DFT results

formula & symmetry & functional & result \\
\hline
NiPdCo2Ge8 & #5 & r²SCAN & mass density 7.947 g/cm³; mean distance to the closest neighbouring atom 2.454 angstrom; a 5.721 angstrom; b-axis length 11.04 angstrom; unit-cell edge length c 5.716 angstrom; angle between the a and c axes of the conventional cell 90.06 degrees \\
Tl4C2Se5S & P1 & r²SCAN & mass density 6.328 g/cm³; mean distance to the closest neighbouring atom 2.276 angstrom; a 6.593 angstrom; b-axis length 6.611 angstrom; unit-cell edge length c 9.286 angstrom; avg. NN distance (S) 1.686 angstrom \\